RbNbO3 (R3m), on the lattice of KNbO3 by r2SCAN+D3(BJ)-ATM => calculated min. direct gap 3.393 eV
Bi2O2Te (I4/mmm), +1% uniaxial strain along [110] by MN12-SX => calculated electronic band gap 0.50 eV
MgZrTe2 (P63/mmc), at 0.5 GPa by HSE => ΔV/V0 -0.695 %
Mo5CrN6 (C2/m) by r2SCAN+rVV10 => atomic volume 9.8 Å³/atom
TiSn3SSe7 (P3m1), +0.75% biaxial strain in the (0001) plane by PBEsol0 => calculated electronic band gap 1.42 eV
Ti2NbVO8 (P2/m), +1.5% biaxial strain in the (001) plane by r²SCAN => cell length a 4.710 Å, lattice constant b 3.039 Å, lattice parameter c 9.162 Å, calculated density 4.654 g/cm^3, average nearest-neighbor distance 1.931 Å, shortest bond length from V to its first coordination sphere 2.005 Å
CO2 (C2/c), at 1.5 GPa by revM11 => calculated min. direct gap 13.82 eV
Y3Ni2MnAl3 (P-62m), -2.25% biaxial strain in the (0001) plane, other dimensions held by r²SCAN => magnetic moment per atom 0.38 Bohr magnetons per atom